pristine W(110), reaction Hf(OtBu)4 → Hf(OtBu)3* + OtBu* (Hf(OtBu)4 = tetrakis(tert-butoxo)hafnium) at a full inhibitor layer of ethanol (bound by EtOH → C2H5O* + ½ H2; 6.7 per nm²), 1.48 nm² cell
functional: rev-vdW-DF2//r²SCAN+rVV10
remark: not checked against measurements; from a constrained structure, not a true saddle
energy of the transition state with respect to the separated reactants: 6.67 eV
activation energy from the adsorbed state: 7.37 eV
ΔE_TS, inhibited minus uninhibited surface, each at its best site: 8.91 eV